First-principles data

Task: estimate the ωB97M-V/SMD//B3LYP-D4 result for the Ge-H bond cleavage of cluster GeH(SiH$_{3}$)$_{2}$-H (SiGe model) by OH⁻(aq) with N(CH$_{3}$)$_{4}$⁺(aq) (3 additional explicit water molecules, 1 M preassociated etchant, direct pathway without adduct formation) (remark: this method missed its lab check; rough, as its top isn't a saddle; ωB97M-V's barriers for Ge and SiGe are far above those from measured etch rates).
Answer: Gibbs free energy of activation ΔG‡ at 25 °C for the greatest climb from the reactants or any previously reached minimum 124.4 kJ/mol and lg(k/s⁻¹) per bond from Eyring theory at 25 °C and c(preassociated etchant) = 1 mol/L -9.0